Computed values

- non-crystalline Ga-Zn oxide of metal composition Ga:Zn = 1:1, Ga atom (neighbours O at 1.82, 1.91 and 1.99 Å; nearest metal Zn at 2.81 Å; 2.94 Å from the defect) with the most spin in its sphere at an O vacancy holding one H (charge 0; as H on metal; the missing O was bonded to 2 Ga and 1 Zn; nearest metals Ga at 1.8 Å, Zn at 2.0 Å, Ga at 2.9 Å, Zn at 3.0 Å and Zn at 3.1 Å): LAK on r²SCAN geometries (remark: not checked against measurements; a learned potential made the glass; the isotropic part lacks core polarization; this form is never the stable one in HSE06) isotropic ⁶⁹Ga hyperfine coupling 2382 MHz, principal ⁶⁹Ga hyperfine value (smallest in size) 2307 MHz, principal ⁶⁹Ga hyperfine value (middle in size) 2309 MHz, principal ⁶⁹Ga hyperfine value (largest in size) 2531 MHz
- non-crystalline In-Ga oxide of metal composition In:Ga = 1:5, Ga atom (neighbours O at 1.80, 1.83 and 1.85 Å; nearest metal Ga at 2.89 Å; 2.4 Å from the defect) with the most spin in its sphere at an O vacancy holding one H (charge 0; as H on metal; the missing O was bonded to 3 Ga; nearest metals Ga at 1.8 Å, Ga at 1.8 Å, Ga at 2.4 Å, Ga at 3.4 Å and Ga at 3.5 Å): LAK on r²SCAN geometries (remark: not checked against measurements; a learned potential made the glass; the isotropic part lacks core polarization; this form is never the stable one in HSE06) isotropic ⁶⁹Ga hyperfine coupling 1113 MHz, principal ⁶⁹Ga hyperfine value (smallest in size) 1043 MHz, principal ⁶⁹Ga hyperfine value (middle in size) 1045 MHz, principal ⁶⁹Ga hyperfine value (largest in size) 1252 MHz
- In-Ga-Zn oxide (amorphous, 1:3:2 metal atomic ratio), Ga atom (neighbours O at 1.81, 1.84 and 1.88 Å; nearest metal Zn at 2.93 Å; 1.62 Å from the defect) with the most spin in its sphere at an O vacancy (charge +1; the missing O was bonded to 1 In, 1 Ga and 2 Zn; nearest metals Ga at 1.6 Å, Zn at 1.8 Å, In at 2.6 Å, Zn at 2.8 Å and Ga at 3.4 Å): HSE06 on r²SCAN geometries (remark: not checked against measurements; a learned potential made the glass; this method's Ga and In couplings were 30 to 70% too small in two measured radicals; the isotropic part lacks core polarization; this form is never the stable one in HSE06) isotropic ⁶⁹Ga hyperfine coupling 2098 MHz, principal ⁶⁹Ga hyperfine value (smallest in size) 2022 MHz, principal ⁶⁹Ga hyperfine value (middle in size) 2025 MHz, principal ⁶⁹Ga hyperfine value (largest in size) 2249 MHz
- non-crystalline Ga-Zn oxide of metal composition Ga:Zn = 5:1, Ga atom (neighbours O at 1.83, 1.93 and 2.05 Å; nearest metal Ga at 3.18 Å; 1.82 Å from the defect) with the most spin in its sphere at an O vacancy (charge +1; the missing O was bonded to 3 Ga; nearest metals Ga at 1.8 Å, Ga at 2.1 Å, Ga at 2.6 Å, Ga at 3.1 Å and Ga at 3.1 Å): LAK on r²SCAN geometries (remark: not checked against measurements; a learned potential made the glass; the isotropic part lacks core polarization; this form is never the stable one in HSE06) isotropic ⁶⁹Ga hyperfine coupling 4417 MHz, principal ⁶⁹Ga hyperfine value (smallest in size) 4341 MHz, principal ⁶⁹Ga hyperfine value (middle in size) 4341 MHz, principal ⁶⁹Ga hyperfine value (largest in size) 4569 MHz
- low-density amorphous InGaZnO₄ (5.53 g/cm³), Ga atom (neighbours O at 1.82, 1.86 and 1.86 Å; H at 1.58 Å; nearest metal Zn at 3.13 Å; 1.58 Å from the defect) at an O vacancy holding one H (charge 0; as H on metal; the missing O was bonded to 1 In and 2 Ga; nearest metals Ga at 1.7 Å, In at 2.3 Å, Ga at 2.5 Å, Ga at 3.5 Å and Zn at 3.6 Å): HSE06 on r²SCAN geometries (remark: not checked against measurements; a learned potential made the glass; it may ionize in a larger cell; this method's Ga and In couplings were 30 to 70% too small in two measured radicals; the isotropic part lacks core polarization; this form is never the stable one in HSE06) isotropic ⁶⁹Ga hyperfine coupling 112 MHz, principal ⁶⁹Ga hyperfine value (smallest in size) 105 MHz, principal ⁶⁹Ga hyperfine value (middle in size) 106 MHz, principal ⁶⁹Ga hyperfine value (largest in size) 126 MHz
- non-crystalline Ga-Zn oxide of metal composition Ga:Zn = 2:1, Ga atom (neighbours O at 1.80, 1.82, 1.87 and 1.91 Å; nearest metal Ga at 3.20 Å; 4.25 Å from the defect) at an O vacancy (charge +1; the missing O was bonded to 2 Ga and 1 Zn; nearest metals Zn at 1.9 Å, Ga at 1.9 Å, Ga at 2.5 Å, Ga at 3.1 Å and Ga at 3.2 Å): LAK on r²SCAN geometries (remark: not checked against measurements; a learned potential made the glass; the isotropic part lacks core polarization; this form is never the stable one in HSE06) isotropic ⁶⁹Ga hyperfine coupling 53.1 MHz, principal ⁶⁹Ga hyperfine value (smallest in size) 49.5 MHz, principal ⁶⁹Ga hyperfine value (middle in size) 49.8 MHz, principal ⁶⁹Ga hyperfine value (largest in size) 60.1 MHz
- In-Ga-Zn oxide (amorphous, 1:3:6 metal atomic ratio), Ga atom (neighbours O at 1.85, 1.85 and 1.88 Å; nearest metal Zn at 2.79 Å; 1.74 Å from the defect) with the most spin in its sphere at an O vacancy (charge +1; the missing O was bonded to 1 Ga and 2 Zn; nearest metals Zn at 1.7 Å, Ga at 1.7 Å, Zn at 2.3 Å, Zn at 2.6 Å and Ga at 3.3 Å): LAK on r²SCAN geometries (remark: not checked against measurements; a learned potential made the glass; the isotropic part lacks core polarization; this form is never the stable one in HSE06) isotropic ⁶⁹Ga hyperfine coupling 1528 MHz, principal ⁶⁹Ga hyperfine value (smallest in size) 1458 MHz, principal ⁶⁹Ga hyperfine value (middle in size) 1460 MHz, principal ⁶⁹Ga hyperfine value (largest in size) 1668 MHz
- non-crystalline Ga-Zn oxide of metal composition Ga:Zn = 1:5, Ga atom (neighbours O at 1.83, 1.84 and 1.89 Å; nearest metal Zn at 2.96 Å; 1.78 Å from the defect) with the most spin in its sphere at an O vacancy (charge +1; the missing O was bonded to 1 Ga and 2 Zn; nearest metals Ga at 1.8 Å, Zn at 1.9 Å, Zn at 2.6 Å, Zn at 2.8 Å and Zn at 2.9 Å): HSE06 on r²SCAN geometries (remark: not checked against measurements; a learned potential made the glass; this method's Ga and In couplings were 30 to 70% too small in two measured radicals; the isotropic part lacks core polarization; this form is never the stable one in HSE06) isotropic ⁶⁹Ga hyperfine coupling 1762 MHz, principal ⁶⁹Ga hyperfine value (smallest in size) 1693 MHz, principal ⁶⁹Ga hyperfine value (middle in size) 1694 MHz, principal ⁶⁹Ga hyperfine value (largest in size) 1899 MHz